Q: What does r²SCAN give for Er on Ge's site in zinc-blende GeSi (space group F-43m) (ordered model, charge +1, Er relaxed off the site)?
A: The length of each of the 2 shortest Er–Si contacts, counting neighbors of Er and of its unrelaxed position is 2.67 Å and the erbium–silicon separation for the 3rd to 4th closest Si atoms in the combined coordination environment of Er and its starting site is 2.82 Å.